Computed values

LDA gives S substituting for P (next to 1 Ga and 3 In) in In5Ga2P2As5 (space group Cm) (1 in 6) (remark: doubtful: it includes the strain energy of another functional's geometry) a substitution energy of -0.26 eV.
PET-OMAD-S (machine-learned potential) predicts that Ge on the Al site in La-Ir-Al-Sn compound La2Ir4AlSn3 (space group P-4m2, #115) (1-in-4 replacement) has a substitution energy of 0.32 eV.
r²SCAN predicts that Ta on the Hf site in Sr-Hf-Ir-Al compound SrHfIr2Al (space group I-4m2, #119) (1-in-5 replacement) has a substitution energy of 0.60 eV.
GAM predicts that Ta on the vanadium site in Mg-V-Ni compound Mg2VNi9 (space group P4/mmm, #123) (1-in-4 replacement) (remark: doubtful: it includes the strain energy of another functional's geometry) has a substitution energy of -0.48 eV.
HSE gives Sn on the In site in Hf-Nb-In compound Hf2Nb2In (space group I4/mmm, #139) (1-in-5 replacement) a substitution energy of -0.33 eV.
optPBE-vdW gives Y on the La site in La2SnI2 (lanthanum tin iodide) (space group R-3m, #166) (1-in-14 replacement) (remark: doubtful: it includes the strain energy of another functional's geometry) a substitution energy of 0.28 eV.
r²SCAN predicts that Fe on the Rh site in W-Rh compound WRh3 (space group P6_3/mmc, #194) (1-in-18 replacement) has a substitution energy of 0.54 eV.
LDA predicts that Pb on the Bi site in Bi2Sb2SeTe5 (space group C2/m, #12) (1-in-6 replacement) (remark: doubtful: it includes the strain energy of another functional's geometry) has a substitution energy of 0.07 eV.
HSE gives Bi on the Te site (site 1 of 3) in Ag2SnTe3 (silver tin telluride) (space group Fdd2, #43) (1-in-12 replacement) (remark: doubtful: it includes the strain energy of another functional's geometry) a substitution energy of 1.01 eV.
MACE-MPA-0 (machine-learned potential) gives In on the Mg site in wurtzite MgTe (space group P6_3mc, #186) (1-in-18 replacement) a substitution energy of 1.67 eV.
LDA gives Te on the Sb site in Ga4SnSb2Se (space group I-42m, #121) (1-in-8 replacement) (remark: doubtful: it includes the strain energy of another functional's geometry) a substitution energy of 0.09 eV.
r2SCAN+rVV10 predicts that Ga on the Zn site (site 4 of 4) in HgZn2Te3 (mercury zinc telluride) (space group Pm, #6) (1-in-8 replacement) has a substitution energy of 1.11 eV.
PET-MAD-S 1.6 (machine-learned potential) gives C substituting for Ge in SnGeSi6 (space group Pmm2) (1 in 4) a substitution energy of 1.70 eV.
r2SCAN+SOC gives Pb on the Si site in wurtz-stannite MgCu2SiSe4 (1-in-4 replacement) (remark: doubtful: it includes the strain energy of another functional's geometry) a substitution energy of 1.18 eV.
optPBE-vdW gives Co on the P site in wurtzite-derived Zn2PN3 (1-in-6 replacement) (remark: doubtful: it includes the strain energy of another functional's geometry) a substitution energy of 4.27 eV.
r²SCAN gives Li substituting for Cu in Rh4CuAl3 (space group Pmmm) (1 in 4) a substitution energy of -0.57 eV.
rev-vdW-DF2 predicts that As on the Sb site in Nb5Ge2Sb (space group Fmmm, #69) (1-in-4 replacement) (remark: doubtful: it includes the strain energy of another functional's geometry) has a substitution energy of -0.72 eV.
GGA-PBEsol predicts that Au on the Hg site in K2HgSiTe4 (space group I-42m, #121) (1-in-4 replacement) has a substitution energy of 0.94 eV.
r²SCAN gives Mn on the Si site in chalcopyrite MgSiAs2 (space group I-42d, #122) (1-in-8 replacement) a substitution energy of 0.97 eV.
SevenNet-l3i5 (machine-learned potential) predicts that P substituting for O (next to 2 Hf and 1 Nb) in HfNbO4 (space group P-421m) (1 in 16) has a substitution energy of 5.65 eV.
SevenNet-0 (machine-learned potential) predicts that Mn on the Fe site in Fe-Rh-Pd-Zn compound FeRhPdZn (space group F-43m, #216) (1-in-8 replacement) has a substitution energy of -0.25 eV.
SCAN+rVV10 predicts that Ru on the Fe site in CaIrFeGe2 (calcium iridium iron germanide) (space group I-4m2, #119) (1-in-5 replacement) (remark: doubtful: it includes the strain energy of another functional's geometry) has a substitution energy of -0.97 eV.
vdW-DF2 predicts that Ge on the In site (site 1 of 2) in ScIn4GaN6 (scandium indium gallium nitride) (space group P3, #143) (1-in-12 replacement) (remark: doubtful: it includes the strain energy of another functional's geometry) has a substitution energy of 0.05 eV.
r²SCAN predicts that Ag on the Cd site in CdZn4SeTe4 (space group Cm, #8) (1-in-5 replacement) has a substitution energy of 1.54 eV.
WC gives Ba on the La site in LaYO3 (lanthanum yttrium oxide) (space group P-6m2, #187) (1-in-6 replacement) (remark: doubtful: it includes the strain energy of another functional's geometry) a substitution energy of 3.61 eV.
r²SCAN gives Zr on the Sc site in Mg-Sc-Ni-Cu compound MgScNiCu (space group F-43m, #216) (1-in-8 replacement) a substitution energy of 0.05 eV.
GGA-PBEsol predicts that As on the Bi site in Sc-Sn-Bi compound Sc5SnBi4 (space group I4/m, #87) (1-in-12 replacement) has a substitution energy of -1.14 eV.
GGA-PBEsol predicts that Au substituting for Ti in Ti2C (space group I41/amd) (1 in 16) has a substitution energy of 2.60 eV.
r2SCAN+D3(BJ) predicts that Bi substituting for Te (next to 3 Cd and 1 Hg) in Cd5HgSe4Te2 (space group Cm) (1 in 6) (remark: doubtful) has a substitution energy of 1.89 eV.
r2SCAN+SOC predicts that Te on the Se site in Cu2HgGeS3Se (space group Cm, #8) (1-in-4 replacement) (remark: doubtful: it includes the strain energy of another functional's geometry) has a substitution energy of 0.57 eV.
r2SCAN+rVV10 predicts that Fe on the Ir site in La-Ir-Pd compound La2IrPd (space group Fm-3m, #225) (1-in-8 replacement) (remark: doubtful: the run may have ended in a false, metastable or unconverged electronic or spin state) has a substitution energy of 2.46 eV.
GGA-PBEsol predicts that Mo on the vanadium site in Sr3MgV2O9 (strontium magnesium vanadium oxide) (space group P-3m1, #164) (1-in-6 replacement) has a substitution energy of 0.94 eV.